Calculated properties

We ran WC on NiPtCuAl3 (Pmm2) (remark: doubtful: it includes the strain energy of another functional's geometry) and found that its ΔHf is -0.27 eV per atom.
In the lab, LaSi2 (I41/amd) shows a formation enthalpy of -0.633 eV/atom (298 K). We ran LDA on α-ThSi2-type LaSi2 and found that its ΔHf is -0.72 eV per atom.
When F5PbSb (#9) is calculated with HSE06 (remark: doubtful: it includes the strain energy of another functional's geometry), the ΔHf is -2.39 eV per atom.
We ran SevenNet-0 (machine-learned potential) on CoGa4IrSc2 (#38) and found that its ΔHf is -0.65 eV per atom.
When MgO8Pd4 (#166) is calculated with MACE-MPA-0 (machine-learned potential), the ΔHf is -0.79 eV per atom.
We ran GAM on HgPb2SeTe2 (#139) and found that its ΔHf is -0.16 eV per atom.
We ran rMS-RPBEl on HfZrPt12In2 (I4/mmm) and found that its ΔHf is -0.79 eV per atom.
We ran PBEsol on Al5FeY3 (#189) (remark: not the ground state) and found that its ΔHf is -0.44 eV per atom.
When MgZn3Se4 (P3m1) is calculated with r2SCAN+D4, the ΔHf is -0.99 eV per atom.
We ran optB88-vdW on Ru3V (#221) and found that its ΔHf is -0.10 eV per atom.
We ran PBEsol on Sc2CoSnGe (C2/m) and found that its ΔHf is -0.70 eV per atom.
We ran r2SCAN+D3(BJ) on Hf2Sn3Te10 (#164) and found that its ΔHf is -0.47 eV per atom.
When As2BaLaPd2 (#164) is calculated with MS-PBEl, the ΔHf is -1.17 eV per atom.
We ran PET-OMat-S (machine-learned potential) on Pd2Pt6Ru (#71) and found that its ΔHf is 0.00 eV per atom.
We ran PET-OMat-S (machine-learned potential) on Al5Ni4Rh (#123) and found that its ΔHf is -0.73 eV per atom.
We ran r²SCAN on Lu2SeSn (#166) and found that its ΔHf is -1.26 eV per atom.
We ran r²SCAN on Ag2GaInS4 (#121) and found that its ΔHf is -0.59 eV per atom.
We ran PET-OMat-S (machine-learned potential) on ZrTiPd2Si2 (I-4) and found that its ΔHf is -0.27 eV per atom.
We ran LDA on Li8Zn (#139) (remark: doubtful: it includes the strain energy of another functional's geometry) and found that its ΔHf is -0.04 eV per atom.
When MgSc2HfO (P4/mmm) is calculated with mBEEF, the ΔHf is -1.16 eV per atom.
When C3GeSi2 (#8) (Cm chemical order, 36% hetero-pairs) is calculated with GAM (remark: doubtful: it includes the strain energy of another functional's geometry), the ΔHf is 0.12 eV per atom.
When CoNiPt (#156) is calculated with SevenNet-0 (machine-learned potential), the ΔHf is 0.10 eV per atom.
When ordered Ba0.75Ca0.25Te (#123) is calculated with r²SCAN, the ΔHf is -2.02 eV per atom.
We ran PET-OMat-S (machine-learned potential) on In3La2Zn5 (#115) and found that its ΔHf is -0.35 eV per atom.
We ran PBEsol on Au4Cu3Zn (#139) and found that its ΔHf is -0.11 eV per atom.
When PbMgSSe (R-3m) (R3m order with 12% unlike pairs) is calculated with HSE06, the ΔHf is -0.96 eV per atom.
When ordered Hg0.2Mg0.8S (#82) is calculated with HSE06, the ΔHf is -1.28 eV per atom.
We ran r²SCAN on Ag3Cu2NiSb2 (R3m) and found that its ΔHf is 0.15 eV per atom.
We ran N12 on BiCo3CuIn (#156) and found that its ΔHf is 0.14 eV per atom.
When C12H12Cl4CuN2 (P-1) is calculated with r2SCAN+D3(BJ)-ATM (remark: doubtful: it includes the strain energy of another functional's geometry), the ΔHf is -0.25 eV per atom.
We ran PET-OMAD-S (machine-learned potential) on ordered Ag3Al0.5Ga1.5 (#8) and found that its ΔHf is -0.03 eV per atom.
We ran r²SCAN on CdHgMg2Se4 (#143) and found that its ΔHf is -0.97 eV per atom.